Task: estimate the r2SCAN with half a core hole result for an O atom (neighbours Ga at 1.86 Å (which has 4 O), Ga at 1.98 Å (4 O), Zn at 2.06 Å (4 O), Zn at 2.08 Å (4 O); 3.01 Å from the defect) at an O vacancy (charge 0; the missing O was bonded to 2 Ga and 1 Zn; nearest metals Ga at 1.3 Å, Ga at 1.7 Å, Zn at 2.3 Å, Ga at 3.1 Å and Zn at 3.1 Å) in amorphous In-Ga-Zn oxide (In:Ga:Zn = 1:3:6) (1 eV broadening, energy scale calibrated to ZnO's measured peak) (remark: such values missed their lab check; a learned potential made the glass).
Answer: leading-edge position of the O K-edge XAS at σ_abs = 0.25 Mb 533.02 eV, spectral centroid Ec of the oxygen K-edge absorption in the range 528 to 548 eV 538.95 eV, O K-edge XAS peak position (1st of 3 peaks) 534.9 eV, E_peak (O K-edge XAS, 2nd of 3 peaks) 536.3 eV and energy of the 3rd of 3 peaks in the O K-edge XAS spectrum 538.6 eV

Task: estimate the ωB97M-V//ωB97X-D3(BJ) result for the gas-phase dissociative ionization e⁻ + AlH(OMe) → Al(OMe)⁺ + H + 2 e⁻ (remark: not checked against measurements).
Answer: 0 K thermochemical limit for the reaction 10.12 eV